Computed values

formula, symmetry, case, method, remark, result
CuCd2GaS4, #121, [001] axis strained uniaxially by -0.5%, r2SCAN, -, mh* (harmonic average over directions) 0.685 mₑ; strain energy 0.075 meV atom⁻¹; uniaxial normal stress (compression negative) -0.218 GPa
RbNaAg2Te2, #164, -, PET-MAD-S 1.6 (machine-learned potential), -, ΔHf -0.7 eV/atom
CrNi2S4, #2, -, SevenNet-0 (machine-learned potential), not the ground state, atomic volume 15 A^3/atom
IrNi5, #189, "under biaxial strain of +1.5% in the (0001) plane, other dimensions fixed", rMS-RPBEl, -, DOS within ~0.2 eV of EF 1.317 states/eV per atom; spin polarisation near the Fermi level -59.54 %; largest atomic spin magnetic moment 0.815 μB
CoFe7, #225, -, MEAM (force field), -, atomic volume 12 A^3/atom
Sr2Ca2Sb2S, I4/mmm, -, MS-PBEl, -, ΔHf -1.4 eV/atom
CuSnBi, I4mm, -, r2SCAN+rVV10, -, ΔHf 0.2 eV/atom
ZrTa2C3, #139, -, SevenNet-0 (machine-learned potential), -, atomic volume 12 A^3/atom